Formula  Symmetry  Case  Method  Remark  Result
In2GaPAs2  I-4m2  -  rSCAN  -  calculated minimum vertical band gap 0.481 eV
BaGeAs2O8  C2/m, monoclinic  -0.5% equibiaxial strain in (001)  DFT-HSE06  doubtful: two programs disagree under PBEsol  average nearest-neighbor distance ⟨d_NN⟩ 1.779 angstrom; shortest bond length from As to its first coordination sphere 1.655 angstrom; longest As–X distance (X = first-shell neighbor) 1.702 angstrom
CdInGaSe2Te2  C2  -2.4% uniaxial strain along [001]  DFT-r2SCAN  -  ε_s 10.8
GeSiO4  Cmmm  -  vdW-DF2  doubtful: it includes the strain energy of another functional's geometry  heat of formation -1.94 eV atom⁻¹
VCo3Te4  P-43m, cubic  -  rSCAN  -  heat of formation -0.01 eV atom⁻¹
CaPdAuP2  I-4m2  -  PET-OMat-S (machine-learned potential)  -  bulk modulus B_0 96 GPa
KRbCaZn2Se4  Cm  -  AM05  -  effective mass of electrons 0.22 m_e
Ag3ZrF7  Cm, monoclinic  -  DFT-r2SCAN  -  ρ_calc 5.691 g cm⁻³; average nearest-neighbor distance ⟨d_NN⟩ 2.145 angstrom; unit-cell parameter a 7.727 angstrom; c-axis lattice parameter 6.272 angstrom; angle between the a and c axes of the conventional cell 120.0 °; ⟨d⟩ from the Zr site to its 7 NNs 2.071 angstrom
Na2OsZnC6N6  Fm-3m, cubic  -  DFT-PBEsol  -  lowest Γ-point phonon frequency excluding acoustic modes (imaginary reported as negative) -95.91 cm^-1
Mo4As7P  P3m1  -  PET-OMAD-S (machine-learned potential)  -  V/N 18.2 Å³ per atom
Mn3CdN  Pm-3m, cubic  using the Mn3ZnN cell parameters  PBEsol+DMFT  -  largest persistent d-electron local moment in the paramagnet 2.972 μ_B; max. instantaneous d moment 3.268 μ_B
AgAl2S3I  Cm, monoclinic  using the AgGa2S3I cell parameters  DD-r2SCANH  -  calculated band gap E_g 3.68 eV